Calculated properties

| compound | symmetry | method | surface energy [J/m²] |
|---|---|---|---|
| LiMgAs(110) | F-43m | DFT-r2SCAN | 0.75 |
| V4GaC2(021) | Cmcm | DFT-r2SCAN | 2.66 |
| TlBiP2S6(10-2) | P21 | r2SCAN+rVV10 | 0.29 |
| Pb4SnTe5(10-14) | R-3m | r2SCAN+rVV10 | 0.41 |